Simulation summary

A Si atom (bonded to 3 C and N) of intact adsorbed SiMe3(NMe2) on adsorbate-free β-Si<sub>3</sub>N<sub>4</sub>(0001) (adsorbed at a surface density of 0.67 × 10¹⁴ per cm²) was studied in HSE06 ΔSCF on r2SCAN+rVV10 geometries (remark: not checked against measurements; the surface is metastable, as it has a lower form; at best metastable, as a reacted form is lower), where its Si 2p3/2 binding energy shift with respect to Si bound to one N and 3 C in gaseous (dimethylamino)trimethylsilane equals 1.17 eV.
Within r2SCAN+rVV10, the reaction H* + H* → H2(g) (recombinative desorption) at facing atoms of two dimer rows (Ge-H and Ge-H) on hydrogen-covered silicon (001) 2×1 surface (periodic surface cell, 2.36 nm²) (remark: not checked against measurements; the path was followed in a higher electronic state) is found to have a surface reaction energy excluding product desorption of 1.73 eV and an energy of desorption of the gaseous product of 0.04 eV.
Within r2SCAN+rVV10, the reaction Mg* + 2 F* + HNMe2(g) → Mg vacancy + MgF(NMe2)(g) + HF(g) at a top Mg atom (originally bonded to 5 F) on MgF<sub>2</sub>(110) (1.58 nm^2 surface supercell) (remark: this method missed its lab check on which materials etch) is found to have a total reaction energy per atom removed of 7.66 eV.
Within r2SCAN+rVV10, bis(ethylcyclopentadienyl)ruthenium adsorbed on a full inhibitor layer of 1,2-ethanedithiol (bound by ethanedithiol → C2H5S2* + ½ H2; 3.2 per nm²) on clean ruthenium (0001) surface (simulation cell cross-section 1.57 nm²) (remark: not checked against measurements) is found to have an energy of molecular adsorption, with negative values meaning bound of -0.79 eV.